Simulation summary

Formula; Space group; Case; lab value; Functional; Remark; Theoretical band gap [eV]
Ca3CuN2O; P4/mmm; +2% uniaxial strain along [001]; -; HSE06; -; 0.0
Al8N2P4SbAs; Amm2; -2.25% uniaxial strain along [001]; -; HSE06; -; 0.0
rhombohedral LiCdSeH; R-3m; at the lattice parameters of LiZnSeH; -; PBEsol0; -; 3.0
tetragonal Ba2Ni2Pd2Sb3 (barium nickel palladium antimonide); I-4m2; -; -; MS2; -; 0.0
GdSCl; P4/nmm; -; -; HSE06; -; 1.9
tetragonal AuAl3In2Se8 (gold aluminum indium selenide); P-4; -; -; LDA; -; 0.3
trigonal Pb3SeTe2; P-3m1; -; -; HSE06; -; 1.1
cubic Li-Nb-Co-Al compound LiNbCoAl; F-43m; -; -; MS0; -; 0.6
Te2Se; R3m; -; -; GW (G0W0 from r2SCAN); -; 0.7
Sc6As4TeS; C2/m; -1% uniaxial strain along [001]; -; r²SCAN; -; 0.0
orthorhombic Sr-Ir-In compound SrIrIn; Pnma; -; -; HSEsol+SOC; -; 0.0
HP1-silicon(IV) sulfide; -; -; -; r2SCANh; -; 4.3
trigonal RbHgTlCl6 (rubidium mercury thallium chloride); P312; -; -; HSE12s; -; 3.5
Mn2STe; I-42d; -; -; r2SCAN+rVV10; not the ground state; 0.5
orthorhombic PbHg2Zn3Se6 (lead mercury zinc selenide); Pmm2; -; -; WC; -; 0.4
tetragonal Ni-Ga compound Ni3Ga; I4/mmm; -1.5% [110] uniaxial strain; unstrained Ni3Ga (Cu3Au type, Pm-3m): band gap = 0 eV (a metal, no gap); HISS; -; 0.0
beta-zirconium monosilicide; -; -2% [001] uniaxial strain; unstrained ZrSi (phase not stated): band gap = 0 eV (metallic, no gap); HISS; -; 0.0
orthorhombic Pt-Hg compound Pt3Hg5; Cmmm; at the lattice parameters of Pt3Ag5; -; r²SCAN; -; 0.0
rhombohedral Sn2Mg3S4Se; R3m; -; -; WC; -; 0.3
tetragonal HgInGa4Se8 (mercury indium gallium selenide); P-42m; biaxially strained by +1% in the (001) plane, cell otherwise fixed; -; PBEsol; -; 0.0
PdPtBi2O8; P2/m; -; -; PBEsol; -; 0.0
ZrCd2; I41/amd; -; -; PBEsol; -; 0.0
monoclinic PbMg2Se3 (lead magnesium selenide); P2_1/m; -; -; M06-SX; -; 1.9
Au5AsS4; P-1; -; -; vdW-DF-C09; -; 0.0